Within r2SCAN+rVV10, the reaction O-H* + O-Fe(iPr-amd)* → (O)2Fe* + HiPr-amd (later ligand exchange; following O-H* + Fe(iPr-amd)2 → O-Fe(iPr-amd)* + HiPr-amd; the grafted Fe is bonded to one O of the surface; iPr-amd = N,N'-diisopropylacetamidinato) on amorphous SiO₂ with 4.1 OH/nm² (1.45 nm² cell) (remark: may be largely strain; one patch of a glass that a learned potential made) is found to have a ΔZPE of reaction (to separated products) of 0.03 eV.
Within r2SCAN+rVV10, the etch step (*O)(*Si)(*SiCl)SiCl + Cl(g) → (*Si)(*SiCl)SiCl2 + *O• (Cl• breaking the Si-O back bond, from the Si side; O inserted in one of its back bonds) on Si(100)(2×1) with two Cl atoms per dimer (one on each Si) (1.18 nm² cell) (remark: other bonds change too; without the halogen atom's spin-orbit coupling) is found to have a change in zero-point energy from the separated reactants to the product of 0.00 eV.
Within r2SCAN+rVV10, the etch step *Zn + *OH + HBr(g) → *Zn-Br + H2O(g) (HBr turning OH into H2O) on hydroxylated wurtzite ZnO(10-10), with 3.0 terminal OH, 3.0 bridging OH and 3.0 H2O per nm² (1.34 nm² cell) is found to have a ZPE contribution to the overall reaction energy (reactants and products both separated) of 0.06 eV.
Within r2SCAN+rVV10, the etch step *IrF5 + *F → IrF6(g) (the Ir is an adatom, and takes F from the terrace) on Ir(111) with a terrace F density of 8.8 per nm² (1.02 nm² cell) (remark: the open-shell product is less sure) is found to have a ΔZPE of reaction with the products at infinite separation of 0.00 eV.